Computed values

formula & symmetry & system & theory & remark & result \\
\hline
Hf2Ti4In2C & No. 139 & neutral point defect In_Ti, 36-atom host supercell, chemical potentials taken from the elemental phases & PET-OMAD-S (machine-learned potential) & doubtful: it relaxed to a cell whose proportions differ from the given one's by over 8% & defect formation energy 1.07 eV \\
Hf5ZrRu6 & No. 65 & neutral point defect Zr_Hf (site 3 of 3), 36-atom host supercell & BEEF-vdW & - & DOS near EF (about ±0.4 eV) 0.297 states/eV per atom \\
ordered In0.6Ga0.4P & No. 44 & neutral point defect Cu_i, 30-atom host supercell, chemical potentials taken from the elemental phases & r2SCAN+D3(BJ)-ATM & doubtful: it includes the strain energy of another functional's geometry & defect formation energy 2.12 eV \\
Y2Pd4GaGe3 & No. 21 & - & HSEsol & - & DOS near EF (about ±0.4 eV) 0.383 states/eV per atom \\
Sr5Si4 & - & thin film exposing the (010) face, about 7 Å thick, with lanthanum in place of the outermost strontium & mBEEF & - & work function 3.47 eV \\
KFeAgF6 & C2 & (100) surface, 5.9 Å film & HSE06 & - & max. atomic spin moment ms 4.102 μB \\
Ti2SbTe2 & No. 166 & neutral point defect V_Te, 35-atom host supercell, chemical potentials taken from the elemental phases & PET-OMAD-S (machine-learned potential) & doubtful: it includes the strain energy of another functional's geometry & defect formation energy 2.32 eV \\
Au3Ag3Al2 & P-62m & (10-10) surface, 6.3 Å film & MS-PBEl & doubtful & work function 4.51 eV \\
CrRh & No. 123 & (110) surface, 7.4 Å thick film & HSE06 & - & work function 4.46 eV \\
YFe2O4 & No. 10 & point defect Ni_Fe, 1 in every 8 substituted & r2SCAN & doubtful: the moment doesn't fit the electron count, so bands are partly filled on this k-mesh & net spin magnetic moment per cell 3.619 μB; max. atomic spin moment ms 3.795 μB \\
MgAuP & No. 156 & (11-20) surface, 10.3 Å thick film & HISS+SOC & - & theoretical E_gap 0.54 eV \\
PtNi2Al3 & Pmmm & Ga substituting for Al (next to 6 Al, 6 Ni and 2 Pt), 1 in 12 & r2SCAN+SOC & doubtful: it includes the strain energy of another functional's geometry & ΔE_sub 0.73 eV \\